DFT results

| crystal | symmetry | system | method | elastic strain energy [meV/atom] | direction-averaged in-plane stress σip (positive for tension) [GPa] |
|---|---|---|---|---|---|
| MgZnTe2 | P-4m2 | +3% biaxial strain in the (001) plane, other dimensions held | PET-MAD-S 1.6 (machine-learned potential) | 14.15 | 2.281 |